an As vacancy near the interface of HfO2 on Ga-terminated GaAs(001), 7.6 Å into the GaAs from interface 1, the upper cation-terminated (001) face of GaAs against HfO2, at a site bonded to 4 Ga, Fermi level at the VBM of GaAs, against grey As / r²SCAN (remark: one site in one model; the defect moves or rebonds away from this site; not checked against measurements) / defect formation energy in charge state -3 5.58 eV
O vacancy near the interface of a SiO$_{2}$ layer on the polar faces of Al$_{0.25}$Ga$_{0.75}$N, 1.4 Å into the amorphous SiO2 from interface 1, the metal face, (0001), of Al0.25Ga0.75N against SiO2, at a site bonded to 1 Ga + 2 Si, Fermi level at the VBM of Al0.25Ga0.75N, against O2 molecules / r²SCAN (remark: one site in one model; includes a wider rearrangement of the stack; not converged with the cell's size; not checked against measurements) / defect formation energy in charge state +2 0.75 eV / defect formation energy in charge state 0 5.11 eV
CH$_{3}$CH(CH$_{2}$)NC(CH$_{2}$)NCH(CH$_{3}$)CH$_{3}$ adsorbed on the NiSi (010) facet terminated by nickel and silicon (b axis shortest, c axis longest) / optB88-vdW//rev-vdW-DF2 (remark: the same calculation in rev-vdW-DF2 missed its lab check; the surface itself rearranges) / formation energy (gas-phase references: CH$_{4}$, NH$_{3}$, H$_{2}$) 4.56 eV
interstitial Cl in amorphous InGaZnO4, at a site where it rests at charge -1 as a chloride ion, with Cl bonded to In at 2.58 Å, Fermi level at the conduction band minimum, against ½Cl2 / HSE06 (remark: a learned potential made the glass; not checked against measurements; one site in one model) / formation energy in charge state -1 -1.30 eV
C$_{2}$H$_{5}$* on dmpd-precovered Ru(0001) (1.3 dmpd/nm²), 1.59 nm² cell, dmpd: 2,4-dimethylpentadienyl / r2SCAN+rVV10//rev-vdW-DF2 (remark: the same calculation in rev-vdW-DF2 missed its lab check on clean surfaces) / E$_{f}$ (vs. CH$_{4}$(g), H$_{2}$(g)) 0.90 eV
atomic C adsorbed on Rh(100) / RPBE//rev-vdW-DF2 (remark: the same calculation in rev-vdW-DF2 missed its lab check) / E$_{f}$ (vs. CH$_{4}$(g), H$_{2}$(g)) 1.02 eV
NH$_{2}$NH* on NH-precovered Mo(321), 12.6 NH nm⁻², 1.11 nm² surface supercell / rev-vdW-DF2 (remark: this method missed its lab check on clean surfaces) / E$_{f}$ (vs. NH$_{3}$(g), H$_{2}$(g)) 0.29 eV / ΔΔE_ads vs. clean surface (positive = weaker binding) 0.63 eV
Al(CH3CH(CH2)CH3)(dmap) adsorbed on Al/Cu-terminated θ-CuAl2(101), dmap: 1-dimethylamino-2-propoxide / rev-vdW-DF2 (remark: this method missed its lab check) / E$_{f}$ [Al(s)/CH$_{4}$(g)/H$_{2}$O(g)/NH$_{3}$(g)/H$_{2}$(g) references] 3.93 eV
near-interface O_i at the GaN(0001)/Al$_{2}$SiO$_{5}$ interface, 0.4 Å into the amorphous Al2SiO5 from interface 2, the N face, (000-1), of GaN against Al2SiO5, bonded to 1 H + 1 N at charge 0, bonded to 2 Al at charge -2, Fermi level at the VBM of GaN, against O2 molecules / r²SCAN (remark: one site in one model; the defect moves or rebonds away from this site; not checked against measurements) / defect formation energy in charge state 0 0.17 eV
vacant N site near the boundary between Si$_{3}$N$_{4}$ and GaN(1-100), Si$_{3}$N$_{4}$ (amorphous), 5.2 Å in from interface 2, site with silicon coordination 3, μ$_{e}$ at the GaN valence band top, energy referred to N$_{2}$ molecules / HISS (remark: one site in one model; not checked against measurements) / defect formation energy in charge state +1 -0.54 eV / defect formation energy in charge state 0 3.40 eV / defect formation energy in charge state -1 7.81 eV
Cl_O defect in a-In-Ga-Zn-O with a cation ratio of In:Ga:Zn = 5:1:6, Fermi level at the conduction band edge, reference states ½Cl$_{2}$ and ½O$_{2}$, oxygen site with original nearest neighbors Ga (1.87 Å) and Zn (2.02, 2.10, 2.14 Å) / HSE06 (relaxed in HSE06) (remark: a learned potential made the glass; not checked against measurements; one site in one model; may include the glass's own relaxation; includes a lasting rearrangement of the glass) / formation energy in charge state +1 0.67 eV
vacant Si site near the interface of SiO$_{2}$ on 4H-SiC(11-20), 0.7 Å into the 4H-SiC from interface 1, at a site bonded to 3 C + 1 O, Fermi level at the VBM of 4H-SiC, against Si / HISS (remark: one site in one model; not checked against measurements) / defect formation energy in charge state -2 12.76 eV / defect formation energy in charge state -3 16.28 eV
N adatom on Ir(111) at an hfac precoverage of 1.9×10¹⁴ cm⁻², 1.61 nm² cell, hfac: hexafluoroacetylacetonate / r2SCAN+rVV10//rev-vdW-DF2 (remark: the same calculation in rev-vdW-DF2 missed its lab check on clean surfaces) / E$_{f}$ (vs. NH$_{3}$(g), H$_{2}$(g)) 0.61 eV
O_i near the o-Hf$_{0.5}$Zr$_{0.5}$O$_{2}$(100)/a-SiO$_{2}$ interface, 3.0 Å into the orthorhombic Hf0.5Zr0.5O2 from interface 2, bonded to 1 Hf + 2 Zr at charge +1, bonded to 1 Hf + 2 Zr at charge -2, Fermi level at the VBM of orthorhombic Hf0.5Zr0.5O2, against O2 molecules / HISS (remark: one site in one model; the defect moves or rebonds away from this site; its depth differs with its charge; not checked against measurements) / defect formation energy in charge state -1 4.97 eV / defect formation energy in charge state -2 7.27 eV
atomic H adsorbed on Al/Ni-terminated NiAl(110) precovered with 1.2 iPr-amd per nm², 1.64 nm² cell, iPr-amd: N,N'-diisopropylacetamidinate / RPBE//rev-vdW-DF2 (remark: the same calculation in rev-vdW-DF2 missed its lab check on clean surfaces) / E$_{form}$ (ref. H$_{2}$(g)) -0.19 eV
CCC on the mixed cobalt/silicon-terminated CoSi$_{2}$ (110) surface / optB88-vdW//rev-vdW-DF2 (remark: the same calculation in rev-vdW-DF2 missed its lab check) / E$_{f}$ (vs. CH$_{4}$(g), H$_{2}$(g)) 5.49 eV
N substituting for O near the interface of Al$_{2}$O$_{3}$ on Al$_{0.25}$Ga$_{0.75}$N(0001), 4.5 Å into the amorphous Al2O3 from interface 2, the N face, (000-1), of Al0.25Ga0.75N against Al2O3, at a site bonded to 3 Al, Fermi level at the VBM of Al0.25Ga0.75N, against N2 molecules and O2 molecules / HISS (remark: one site in one model; not checked against measurements) / defect formation energy in charge state +1 3.45 eV / defect formation energy in charge state 0 5.21 eV / defect formation energy in charge state -1 7.62 eV
an O vacancy near the interface of amorphous SiO2 on β-Ga2O3(-201), 3.7 Å into the β-Ga2O3 from interface 1, at a site bonded to 3 Ga, Fermi level at the VBM of β-Ga2O3, against O2 molecules / HSE06 (remark: one site in one model; a nearby site is lower; a lower state of another sort isn't counted; not converged with the cell's size; not checked against measurements) / defect formation energy in charge state +2 -1.03 eV
a Si vacancy near the interface of SiO2 on Si0.5Ge0.5(001) strained to Si, 7.9 Å into the Si0.5Ge0.5 from interface 1, at a site bonded to 2 Ge + 2 Si, Fermi level at the VBM of Si0.5Ge0.5, against Si / HSE06 (remark: one site in one model; the defect moves or rebonds away from this site; not checked against measurements) / defect formation energy in charge state -3 4.97 eV
interstitial O in amorphous Ga-Zn oxide (Ga:Zn = 2:1), mean over sites, Fermi level at the conduction band minimum, against ½O2 / r²SCAN (remark: a learned potential made the glass; not checked against measurements, and a related check on crystals missed) / formation energy in charge state 0 0.90 eV / formation energy in charge state -2 -1.87 eV
self-trapped holes (a peroxide at charge +2) in amorphous Ga-Zn oxide (Ga:Zn = 1:5), on atoms close to (within a few Å) an O site at the valence band edge, originally O–Zn = 1.90, 1.98, 1.98, 2.01 Å, E$_{F}$ at the conduction-band minimum, vs the undefected film / r²SCAN (remark: a learned potential made the glass; not checked against measurements, and a related check on crystals missed; one site in one model; the holes would rather be in the valence band) / formation energy in charge state +2 2.91 eV
Zr(CH$_{3}$O) adsorbed on silicon-terminated ZrSi$_{2}$(021) (lattice axes c < a < b) / RPBE//rev-vdW-DF2 (remark: the same calculation in rev-vdW-DF2 missed its lab check) / E$_{form}$ using solid Zr and CH$_{4}$, H$_{2}$O and H$_{2}$ gases as references -0.99 eV
O vacancy near the interface of orthorhombic Hf$_{0.5}$Zr$_{0.5}$O$_{2}$(100) on amorphous Al$_{2}$O$_{3}$, 5.1 Å into the amorphous Al2O3 from interface 2, at a site bonded to 3 Al, Fermi level at the VBM of orthorhombic Hf0.5Zr0.5O2, against O2 molecules / HISS (remark: one site in one model; a lower structure may be missing; not checked against measurements) / defect formation energy in charge state +2 -1.12 eV
W at the Hf site near the interface of a-HfO$_{2}$ on ML WSe$_{2}$, 1.8 Å into the amorphous HfO2 from interface 1, at a site bonded to 5 O, Fermi level at the VBM of monolayer WSe2, against bcc W and hcp Hf / HSE06+D3(BJ) (remark: one site in one model; includes a wider rearrangement of the stack; a hybrid's energy for a metal is a doubtful reference; not checked against measurements) / defect formation energy in charge state +2 4.19 eV / defect formation energy in charge state +1 4.68 eV
interstitial O near the SiO$_{2}$/Si(111) interface, 5.6 Å into a-SiO$_{2}$ from interface 2, 2 Si neighbours at q = 0, 2 Si neighbours at q = -2, E$_{F}$ = E$_{VBM}$(Si), vs. O$_{2}$ molecules / r²SCAN (remark: one site in one model; the defect moves or rebonds away from this site; its depth differs with its charge; not checked against measurements) / defect formation energy in charge state -2 0.78 eV
one H substituting for O in amorphous In-Ga-Sn oxide (In:Ga:Sn = 1:1:1), site-averaged, Fermi level at the conduction band minimum (n-type limit), ½O$_{2}$ and ½H$_{2}$ references / DD-PBE0 (remark: a learned potential made the glass; not checked against measurements; some of its traps are shallow in r2SCAN, and may ionise in a larger cell; at some sites another trap is over 1 eV lower) / formation energy in charge state -1 4.44 eV
Ni(PF$_{3}$)$_{2}$ on the Al-terminated (10-11) surface of Ni$_{2}$Al$_{3}$ / rev-vdW-DF2 (remark: this method missed its lab check) / E$_{form}$ using solid Ni and HF, PH$_{3}$ and H$_{2}$ gases as references -5.94 eV
Cl_O in amorphous In-Zn oxide (In:Zn = 5:1), site-averaged, Fermi level at the conduction band minimum (n-type limit), ½Cl$_{2}$ and ½O$_{2}$ references / r²SCAN (remark: a learned potential made the glass; not checked against measurements; some sites trap no further electrons) / formation energy in charge state +1 0.53 eV
H_i near the interface of In$_{0.5}$Ga$_{0.5}$P grown pseudomorphically on GaAs(001), 7.1 Å into the GaAs from interface 1, bonded to 1 As + 1 Ga at charge +1, bonded to 1 Ga at charge -1, Fermi level at the VBM of GaAs, against H2 molecules / HISS (remark: one site in one model; not checked against measurements) / defect formation energy in charge state +1 0.65 eV / defect formation energy in charge state 0 2.07 eV / defect formation energy in charge state -1 2.70 eV
HfCpCl adsorbed on Hf/N-terminated HfN(100) / RPBE//rev-vdW-DF2 (remark: the same calculation in rev-vdW-DF2 missed its lab check) / E$_{form}$ using solid Hf and CH$_{4}$, HCl and H$_{2}$ gases as references 3.84 eV
Si monovacancy near the interface between Si$_{2}$N$_{2}$O and Si(001), 0.9 Å into the Si from interface 1, at a site bonded to 2 N + 2 Si, Fermi level at the VBM of Si, against Si / HISS (remark: one site in one model; a nearby site is lower; a lower state of another sort isn't counted; includes a wider rearrangement of the stack; its rebonding leaves an atom further out short of a bond; not checked against measurements) / defect formation energy in charge state +2 3.91 eV / defect formation energy in charge state -2 7.66 eV
near-interfacial In_i defect in an a-Al$_{2}$O$_{3}$/a-InGaZn$_{4}$O$_{7}$ stack, 4.5 Å into the amorphous Al2O3 from interface 2, bonded to 6 O at charge +3, bonded to 1 Al + 1 O at charge +1, Fermi level at the VBM of amorphous InGaZn4O7, against tetragonal In / r²SCAN (remark: one site in one model; not checked against measurements) / defect formation energy in charge state +3 -4.20 eV / defect formation energy in charge state +2 -1.45 eV / defect formation energy in charge state +1 0.29 eV